First-principles data

orthorhombic MnBeCsSe3 (space group #63) by r2SCAN+rVV10 => average atomic basin volume of cesium from Bader analysis 35.7 Å³, average atomic basin volume of beryllium from Bader analysis 2.3 Å³, average atomic basin volume of manganese from Bader analysis 11.2 Å³, average atomic basin volume of selenium from Bader analysis 33.5 Å³
BaAuGe2 (space group Cmcm) by DFT (r2SCAN) => average atomic basin volume of barium from Bader analysis 26.5 Å³, average atomic basin volume of gold from Bader analysis 25.6 Å³, average atomic basin volume of germanium from Bader analysis 23.4 Å³
rhombohedral Ti2NiMgO6 (space group #146) by r2SCAN+U => average atomic basin volume of magnesium from Bader analysis 4.7 Å³, average atomic basin volume of nickel from Bader analysis 8.9 Å³, average atomic basin volume of titanium from Bader analysis 6.9 Å³, average atomic basin volume of oxygen from Bader analysis 12.4 Å³
orthorhombic Ni5SrP3 (space group #63) by DFT (r2SCAN) => average atomic basin volume of strontium from Bader analysis 16.7 Å³, average atomic basin volume of nickel from Bader analysis 11.3 Å³, average atomic basin volume of phosphorus from Bader analysis 15.8 Å³